Calculated properties

Formula; Space group; Method; Remark; DOS near EF (about ±0.2 eV) [states/eV per atom]; Average band velocity magnitude at EF [10⁵ m/s]; Spin polarization ratio near the Fermi energy [%]; Largest atomic spin magnetic moment [μ_B]
MnCoPdPt; Pmm2; PBEsol; not the ground state; 0.871; 2.906; -43.81; 3.575